Calculated properties

At the hybrid DFT (HSE06) level, the (010) facet of Al1 Au2 Zn2 [No. 36] (13.7 Å slab) (remark: doubtful: it includes the strain energy of another functional's geometry) shows a surface energy γ of 1.15 J/m^2.

According to hybrid DFT (HSE06), Ga_Al (6-fold site) in Al7 Ca3 Mg2 [No. 12] (1 in every 21 substituted) has a substitutional energy of -0.11 eV.

At the DFT-PBEsol level, Co_Ga in silver gallium ditelluride (AgGaTe₂) [No. 122] (1 in every 8 substituted) shows a substitutional energy of 1.53 eV.

At the r2SCAN+rVV10 level, double perovskite Bi₂MnNiO₆ [No. 14] shows a largest local magnetic moment (spin contribution) of 2.741 μB.

At the r2SCAN50 level, Al1 Cu2 In1 O4 [No. 44] shows a computed largest Eg near the Fermi energy of 6.082 eV and a computed occupied-unoccupied gap of 6.082 eV.

At the OFR2 level, Ba4 In1 Mg1 [No. 123] (remark: doubtful) shows a D(E) averaged from about 0.2 eV below to about 0.2 eV above EF of 0.832 states/eV per atom.

At the hybrid DFT (HSE06) level, N_O (site 2 of 3) in lithium metatantalate (LiTaO₃) [No. 2] (1 in every 18 substituted) shows a lattice constant a of 5.083 angstrom, a unit cell dimension b of 5.176 angstrom, a lattice parameter c of 5.331 angstrom, a mean distance between the dopant and its 3 nearest neighbours of 2.076 angstrom and a per-atom volume change ΔV/V0 of 0.022 %.

According to WC+SOC, C40 niobium digermanide has a D(E) averaged from about 0.2 eV below to about 0.2 eV above EF of 0.412 states/eV per atom.

At the DFT-PBEsol level, neutral Va_Se (site 1 of 2) in La1 Mn4 Se8 [No. 166] (supercell of 26 atoms) shows a D(E) averaged from about 0.4 eV below to about 0.4 eV above EF of 0.734 states/eV per atom, a spin polarization near the Fermi level of -18.34 %, a total spin magnetic moment of the cell of 18.24 μB and a largest local magnetic moment (spin contribution) of 2.486 μB.

At the DFT (r2SCAN) level, the (110) surface of Mg4Au5Al [P4/mmm] (9.2 Å film) shows a surface energy γ of 0.86 J/m^2.

According to DFT (r2SCAN), Ir1 Ta1 Zn2 [No. 119] has a computed direct band gap of 0.967 eV.

At the r2SCAN+rVV10+SOC level, Mg1 O7 S1 Sn2 Zn3 [No. 1] (pair in the far arrangement) (remark: doubtful: the cells may differ in a second way, such as a distortion that only some of them made, so their differences needn't come from the stated change) shows a computed largest Eg near the Fermi energy of 1.455 eV and a computed occupied-unoccupied gap of 1.455 eV.

According to r2SCAN0, Hf4 S2 Se8 Zr1 [No. 156] has a computed largest Eg near the Fermi energy of 1.852 eV and a computed occupied-unoccupied gap of 1.852 eV.

At the optPBE-vdW level, the (100) facet of Ag3 Au1 La3 [No. 44] (7.4 Å slab) shows a computed bandgap energy of 0.00 eV.

At the HSE12+SOC level, the (100) surface of BaSO4 [Pnma] (8.8 Å film) shows a computed direct band gap of 6.693 eV.

At the hybrid DFT (HSE06) level, the (010) facet of Al1 In4 P4 Sb1 [No. 44] (8.4 Å slab) shows a conduction band minimum below the vacuum level of 3.79 eV.